Calculated properties

According to LDA, IrPtSn4 (P4/mmm) (+1.6% biaxial strain in the (001) plane, other dimensions held) has an E(ε) − E(0) of 9.269 meV per atom and an average in-plane stress (σ_xx + σ_yy)/2 (tensile > 0) of 4.254 GPa.